First-principles data

According to HSE06, a Si vacancy with 3 N in place of 3 C beside it near the interface of nitrided SiO2 on the polar faces of 4H-SiC (3.2 Å into the 4H-SiC from interface 1, the Si face, (0001), of 4H-SiC against nitrided SiO2) (remark: one site in one model; shallow levels aren't counted) has an equilibrium defect charge at E_F − E_V = 0, referenced to the 4H-SiC valence band of 1 e and an equilibrium defect charge with E_F aligned to the bottom of the conduction band of 4H-SiC of -1 e.